Calculated properties

Ni₉NbSc₂ [P4/mmm]
functional: DFT (r2SCAN)
total magnetic moment per atom: 0.02 μB per atom

MnMg₂BaH₈ [P3̄m1]
functional: DFT (r2SCAN)
total magnetic moment per atom: 0.00 μB per atom

V6CrMn2 [C2/m]
functional: DFT (r2SCAN)
total magnetic moment per atom: 0.00 μB per atom

Ni2GeS3 [Cc]
functional: DFT (r2SCAN)
total magnetic moment per atom: 0.00 μB per atom

Ti4CuZnC2 [P-6m2]
functional: DFT (r2SCAN)
total magnetic moment per atom: 0.05 μB per atom

Na₂Mn(SeO₄)₂·2H₂O [P2₁/c]
functional: r2SCAN+U
total magnetic moment per atom: 0.00 μB per atom

CoFe₁₄Ge [Cmmm]
functional: DFT (r2SCAN)
total magnetic moment per atom: 2.41 μB per atom

CsGdCrS3 [Cmcm]
functional: r2SCAN+rVV10
total magnetic moment per atom: 0.00 μB per atom

IrNi₅Cr₂ [Pbam]
functional: DFT (r2SCAN)
total magnetic moment per atom: 0.43 μB per atom

Rh₃Y₂Ge₅ [Ibam]
functional: DFT (r2SCAN)
total magnetic moment per atom: 0.01 μB per atom

Be4MnSe5 [I-4]
functional: DFT (r2SCAN)
total magnetic moment per atom: 0.00 μB per atom

Ba4Ag2Mn2O2(AsO3)(AsO4)3 [P1]
functional: r2SCAN+U
total magnetic moment per atom: 0.28 μB per atom

Rh₂Sr₃ [Cmmm]
functional: DFT (r2SCAN)
total magnetic moment per atom: 0.12 μB per atom

CoMnCaSi₂ [I4̄m2]
functional: DFT (r2SCAN)
total magnetic moment per atom: 0.49 μB per atom

NbNiZn2 [I4/mmm]
functional: DFT (r2SCAN)
total magnetic moment per atom: 0.17 μB per atom

Ir₃Ni₂Gd [P6/mmm]
functional: DFT (r2SCAN)
total magnetic moment per atom: 1.14 μB per atom